Simulation summary

## monoclinic HfO₂ (1̄11) surface after fluorination (18.3 × 10¹⁴ F atoms/cm²), C atom (bonded to 3 H and N; one of 2 alike) of intact adsorbed HNMe2, coverage 0.76 per nm²
PBEsol ΔSCF on r2SCAN+rVV10 geometries results
remark: not checked against measurements; the surface is metastable, as it has a lower form; a bond of the surface opens
core-level C 1s binding-energy shift (relative to C bonded to 3 H and N in gaseous HNMe2): 0.15 eV

## hydroxylated wurtzite ZnO(10-10), with 3.0 terminal OH, 3.0 bridging OH and 3.0 H2O per nm², C atom (in C5H7O2; bonded to O and 2 C; one of 2 alike) of reacted acetylacetone (enol) (split into C5H7O2 (on Zn) and H (on O)), coverage 0.75 per nm²
r2SCAN ΔSCF on r2SCAN+rVV10 geometries results
remark: not checked against measurements; other products may be lower; less sure, as electrons probably drifted into a level that the hole pulls down
core-level C 1s binding-energy shift (relative to C bonded to O and 2 C in gaseous Hacac, C-O 1.25 Å, C-C 1.43 to 1.50 Å): -1.25 eV
final-state (screening) part of the C 1s shift (relative to C bonded to O and 2 C in gaseous Hacac, C-O 1.25 Å, C-C 1.43 to 1.50 Å): -1.33 eV

## Ru(0001)-(2×2) with 0.25 ML of O in hcp sites, C atom (bonded to 3 H and C) of intact adsorbed HNEtMe, coverage 0.99 per nm²
r2SCAN ΔSCF on r2SCAN+rVV10 geometries results
remark: not checked against measurements; the hole is probably overscreened in this small cell
core-level C 1s binding-energy shift (relative to C bonded to 3 H and C in gaseous HNEtMe, after adding the adsorbate-free surface's work function): -0.14 eV
final-state (screening) part of the C 1s shift (relative to C bonded to 3 H and C in gaseous HNEtMe, after adding the adsorbate-free surface's work function): -1.59 eV

## Al₂O₃ (amorphous, 7.2 surface OH per nm²), C atom (bonded to H, 2 C and Hf; one of 8 alike) of intact adsorbed Hf(MeCp)2Me(OMe), coverage 0.45 per nm²
HSE06 ΔSCF on r2SCAN+rVV10 geometries results
remark: not checked against measurements; one small patch, and a learned potential made the glass; the surface is metastable, as it has a lower form; a bond of the surface opens
core-level C 1s binding-energy shift (relative to C bonded to H, 2 C and Hf in gaseous Hf(MeCp)2Me(OMe), a mean over 8 such atoms): -0.38 eV

## 4H-SiC, vacancy–F complex (V_Si–Fᵢ), 4H polytype, charge -3, on the Si site with 4 C at 1.88 to 1.89 Å, atom: C with 3 Si at 1.76 to 1.77 Å, 2.5 Å from the defect
r2SCAN ΔSCF results
remark: such values missed their lab check
core-level C 1s binding-energy shift (relative to the same site in the perfect crystal): -3.16 eV
core-level C 1s binding-energy shift (relative to the mean over C's sites in the perfect crystal): -3.19 eV
initial-state part of the C 1s shift (relative to the same site in the perfect crystal): -2.96 eV
final-state (screening) part of the C 1s shift (relative to the same site in the perfect crystal): -0.20 eV

## (111) face of TiN with NH filling all positions of the missing next nitrogen layer, C atom (bonded to H and 2 C) of intact adsorbed hexafluoroacetylacetone (enol), coverage 1.08 per nm²
PBEsol ΔSCF on r2SCAN+rVV10 geometries results
remark: not checked against measurements; an idealized termination; a bond of the surface opens
core-level C 1s binding-energy shift (relative to C bonded to H and 2 C in gaseous Hhfac, after adding the adsorbate-free surface's work function): -4.33 eV

## bare (0001) face of beta-Si₃N₄, C atom (in C8H21N2Si; bonded to 3 H and C; one of 4 alike) of reacted SiH2(NEt2)2 (split into C8H21N2Si (on N and Si) and H (on Si)), coverage 0.67 per nm²
HSE06 ΔSCF on r2SCAN+rVV10 geometries results
remark: not checked against measurements; the surface is metastable, as it has a lower form; other products may be lower
core-level C 1s binding-energy shift (relative to C bonded to 3 H and C in gaseous SiH2(NEt2)2): 0.64 eV